DFT results

* α-cristobalite SiO$_{2}$(101) surface with 4.9 single silanol groups per nm², band of the torsion of OH bonded to Si (one mode per cell) at the reacting site before the step O-MoCl4* + H2O → O-MoCl3(OH)* + HCl (earlier: MoCl5 binds at O-H and loses Cl as HCl), cell area 1.6 nm²: DFT (PBEsol) (remark: such values missed their lab check in r2SCAN+rVV10) harmonic normal-mode frequency 552 cm^-1
* amorphous Si$_{3}$N$_{4}$ surface with 4.3 NH$_{2}$ nm⁻² and 4.3 NH nm⁻², reaction N-H* + HfCl4 → N-HfCl3* + HCl at a full inhibitor layer of dichlorodimethylsilane (bound by SiMe2Cl2 + H* → SiC2H6Cl* + HCl; 2.6 per nm²), less one molecule per cell,, 1.16 nm² supercell: rev-vdW-DF2//r²SCAN+rVV10 (remark: not checked against measurements; its edge-sharing tetrahedra may be unusually reactive; one patch of a glass that a learned potential made; the slab has a lower form) reaction energy including product desorption, relative to the separated reactants 0.12 eV
* nickel monosilicide in Pnma, #62, interstitial H, another low-lying interstitial site, hydrogen adjacent to 2 nickel and 2 silicon atoms, 1.58 Å from the nearest nickel position in the perfect crystal: DFT (r2SCAN) H vibrational energy ħω (lowest of three modes, frozen host lattice) 118 meV, H LVM energy (middle of 3 modes, fixed host) 144 meV, highest H vibrational frequency ħω in the rigid-lattice approximation 165 meV
* melt-quenched amorphous InGaZnO$_{4}$ (quench rate 270 K/ps), Zn atom (bonded to 4 O at 1.91 to 2.00 Å), quenched, defect-free, sample ID 6: HSE06 on r²SCAN geometries (remark: such values missed their lab check; a learned potential made the glass) ⁶⁷Zn C_Q -22.9 MHz
* A-type lanthanum oxide, N incorporated on the O sublattice, charge 0, spin 1/2, on the O site with 6 La at a mean 2.73 Å, about D3d symmetry, nucleus: La with 7 O at 2.36 to 2.74 Å, 4.78 Å from the atom with the most spin, mean of 6 alike: r²SCAN on HSE06 geometries (remark: the isotropic part lacks core polarization) ¹³⁹La Fermi contact hyperfine coupling 0.79 MHz, axial component T of the ¹³⁹La A-tensor (A∥ = a$_{iso}$ + 2T) 0.26 MHz
* Hf in place of Zr at the 180° domain wall on (100) in polar orthorhombic (Pca21) Hf0.5Zr0.5O2, with the tetragonal pattern kept and the polar layers in register, cations ordered in planes that alternate along c, charge 0, defect at (0.5, 0, 0.5) of the non-polar parent's cell, one defect per 51 Å² of wall, wall moving with oxygen staying in its cation tetrahedron: PBEsol on r²SCAN+rVV10 geometries (remark: not checked against measurements; depends on the cell's width) clean-wall barrier for an equal wall area 0.294 eV
* bixbyite yttrium oxide, interstitial H, charge +1, C1 symmetry, local vibrational mode: the 2nd highest of 3, a bend or wag of H across its bond to O: RPBE at r²SCAN's lattice mode frequency (harmonic) 1011 cm^-1
* amorphous multicomponent oxide with In, Ga and Zn cations in a mole ratio of 1:3:6, O atom (neighbours Zn at 1.94 Å (which has 4 O), Zn at 1.97 Å (4 O), In at 2.04 Å (4 O); 2.31 Å from the defect) at interstitial H (charge 0; as H on metal; nearest metals Zn at 1.7 Å, In at 2.3 Å, Zn at 2.5 Å, Ga at 2.6 Å and Ga at 3.2 Å): DFT (r2SCAN) (remark: a learned potential made the glass; the structure isn't a minimum in HSE06; this form is never the stable one in HSE06) isotropic hyperfine interaction constant of the ¹⁷O nucleus -50.0 MHz, oxygen-17 principal hyperfine parameter A of smallest magnitude -8.0 MHz, principal ¹⁷O HFCC (middle in magnitude) -9.0 MHz, largest-magnitude principal value of the ¹⁷O hyperfine tensor -131 MHz
* breaking of the germanium-germanium bond in Ge(GeH$_{3}$)F$_{2}$-GeH$_{3}$ (a molecular model of germanium) by the OH⁻ ion in water, associative attack at 1 molar etchant, with 3 more water molecules included explicitly: ωB97M-V/SMD//B3LYP-D4 (remark: this method missed its lab check) electronic energy of the reactant complex relative to the isolated reactants -28.2 kJ mol⁻¹, ΔE$_{elec}$ of the first intermediate (adduct) vs. separated reactants -114.1 kJ mol⁻¹, ΔE$_{elec}$ of INT2 (bond broken, new group on the center) vs. separated reactants -17.0 kJ mol⁻¹, relative electronic energy of TS3 (H transfer, separated reactants set to zero) 18.3 kJ mol⁻¹, electronic energy change from the isolated reactants to the product complex -120.1 kJ mol⁻¹
* aqueous cleavage of the Si-O bond of Si(OPO(OH)2)(OSiH3)2-OSiH3 (a cluster model of SiO2) by OH⁻, 3 extra explicit H2O, [etchant] = 1 M, associative alternative to the lowest pathway found: ωB97M-V/SMD//B3LYP-D4 (remark: this method missed its lab check) maximum Gibbs energy rise from the reactants or any minimum to a later transition state at 25 °C 48.5 kJ mol⁻¹
* wurtzite Al$_{0.67}$Sc$_{0.33}$N carrying Hf on the cation sublattice at 4.17% site occupancy and C on the anion sublattice at 4.17% site occupancy, fully relaxed, single Al$_{30}$Sc$_{16}$Hf$_{2}$C$_{2}$N$_{46}$ SQS: DFT (PBEsol) (remark: the same calculation in r2SCAN+rVV10 missed its lab check) ε$_{∞}$,⊥ 5.71, ion-clamped dielectric constant parallel to c 6.16
* gallium nitride in P6$_{3}$mc, #186, threading mixed dislocation (TMD), 1/3⟨11-23⟩(1$\bar{1}$00) slip system, dislocation line along [0001], lowest-energy core configuration found, dipole supercell with cores 17 Å apart: DFT (r2SCAN) (remark: not checked against measurements; microscopy shows another core structure) min. core bond angle 81 deg, θ$_{max}$ at the core 143 deg
* LaPdTl in P$\bar{6}$2m, #189, r²SCAN geometry: r²SCAN + Boltzmann transport with a constant mean free path (remark: this method missed its lab check; so anisotropic that a polycrystal's value can lie far from the mean) n$_{H}$(295 K) from the magnitude of the mean Hall coefficient 1.27 ×10²² cm⁻³, 295 K Hall mobility per nm of MFP 2.60 cm²/Vs
* product complex of the gas-phase reaction Hf(CH3O)(MeCp)2(CH3) + HOSiH2OSiH2OH → Hf(OSiH2OSiH2OH)(CH3O)(MeCp)(CH3) + MeCpH, singlet; second reactant: a molecular model of a pair of neighbouring silanols; surface modeled: silica; MeCpH: 1-methylcyclopentadiene: ωB97X-D3(BJ) d(Hf–C) for the bond broken by the reaction 4.12 Å, Mayer bond order of the Hf–C bond broken in the reaction 0.00, d(H–O) for the bond broken by the reaction 3.45 Å, Mayer bond order of the H–O bond broken in the reaction 0.00, Hf-O internuclear distance for the bond formed in going from reactants to products 2.01 Å, Mayer bond order (MBO) of the Hf–O bond created during the reaction 0.85
* gas-phase dissociative electron attachment e⁻ + Si(iPr)F3 → Si(iPr)F2 + F⁻: B2GP-PLYP-D3(BJ)//ωB97X-D3(BJ) (remark: not checked against measurements) thermodynamic threshold energy at 0 K 3.60 eV
* OH adsorbed on Si-terminated Mo5Si3(110): r²SCAN+rVV10//rev-vdW-DF2 (remark: the same calculation in rev-vdW-DF2 missed its lab check) E$_{form}$ using H$_{2}$O gas and H$_{2}$ gas as references -1.08 eV
* 4H-silicon carbide, B incorporated on the C sublattice complexed with B incorporated on the C sublattice, charge-state-specific ground-state geometry: hybrid DFT (HSE06) (remark: it may have changed its form; not checked against measurements) thermodynamic transition level ε(+1/0) relative to the valence band maximum under +2% biaxial strain in the (001) plane 0.048 eV
* bare Mo(110) surface, reaction MoCl5 → MoCl4* + Cl* at a full inhibitor layer of pivalic acid (bound by tBuCOOH → C5H9O* + O* + ½ H2; 2.6 per nm²), less one molecule per cell,, lateral cell area 1.54 nm², under 10 Pa of gas: transition-state theory on optB88-vdW//r²SCAN+rVV10 (remark: not checked against measurements; an upper limit; with estimated vibrations) log10(net TOF / s⁻¹) at 250 °C, without competing reactions 4.1, log10(net TOF / s⁻¹) at 400 °C, without competing reactions 4.1, log10(net TOF / s⁻¹) at 550 °C, without competing reactions 4.0
* gas-phase ion-pair dissociation e⁻ + PHCl → PH⁺ + Cl⁻ + e⁻: B2GP-PLYP-D3(BJ)//ωB97X-D3(BJ) (remark: not checked against measurements) thermodynamic threshold energy at 0 K 9.79 eV
* reaction Ru(acac)2(CO)* → Ru(acac)2* + CO* on Ru(10-15), acac: acetylacetonate: harmonic transition-state theory on rev-vdW-DF2 (remark: this method missed its lab check on barriers) log10 of the rate constant of the forward reaction in s⁻¹ at 200 °C 12.6, log10 of the rate constant of the forward reaction in s⁻¹ at 300 °C 12.6, log10 of the rate constant of the forward reaction in s⁻¹ at 400 °C 12.6, lg(k$_{rev}$/s⁻¹) at 300 °C, site-normalised, unit coverages 9.9
* amorphous multicomponent oxide with In, Ga and Zn cations in a mole ratio of 1:1:2, In atom (neighbours O at 2.07, 2.12, 2.12, 2.18 and 2.18 Å; nearest metal Zn at 2.91 Å; 4.66 Å from the defect) at an O vacancy holding one H (charge 0; as H on metal; the missing O was bonded to 1 Ga and 3 Zn; nearest metals Zn at 1.8 Å, Ga at 1.8 Å, Zn at 2.9 Å, Zn at 3.4 Å and Zn at 3.4 Å): DFT (r2SCAN) (remark: a learned potential made the glass; this form is never the stable one in HSE06) s-projected atomic spin population (PAW sphere) 0.002 electrons, p-projected spin density integrated over the atomic PAW sphere 0.001 electrons, l = 2 spin population in the atom's PAW augmentation sphere 0.001 electrons
* surface-hydroxylated (0001) α-Al$_{2}$O$_{3}$ (areal density of bridging OH = 15.3 nm⁻²), C atom (bonded to 3 H and Al; one of 2 alike) of intact adsorbed AlMe2(OiPr), surface coverage 0.73 nm⁻²: r²SCAN+rVV10 shortest C–H bond length 1.09 Å, distance from C to its farthest bonded H neighbor 1.10 Å, r(C-Al) 1.97 Å, perpendicular height above the outermost heavy atom of the adsorbate-free substrate 2.8 Å
* transition state of the gas-phase reaction Al(CH3CH(CH3)O)(CH3)2 + Si(OOH)(OSiH3)3 → Al(OOSi(OSiH3)3)(CH3CH(CH3)O)(CH3) + CH4, singlet path; second reactant: a molecular model of a hydroperoxide; surface modeled: silica: ωB97X-D3(BJ) (remark: another of the model's groups binds in the highest saddle, which may lie too low) H-C distance (forming bond) 1.41 Å, Mayer bond order (MBO) of the H–C bond being formed 0.44
* TaI$_{5}$(g) + 13/2 SiH$_{3}$Cl(g) → TaSi$_{2}$(s) + 5/4 SiI$_{4}$(g) + 13/4 SiH$_{2}$Cl$_{2}$(g) + 13/2 H$_{2}$(g): r²SCAN+rVV10//rev-vdW-DF2 (remark: this method missed its lab check, putting depositions too far uphill) ΔE$_{el}$ for the reaction -1.97 eV, Gibbs reaction energy at 200 °C, all gases at 1 bar each -3.68 eV, Gibbs reaction energy at 300 °C, all gases at 1 bar each -3.99 eV, Gibbs reaction energy at 400 °C, all gases at 1 bar each -4.31 eV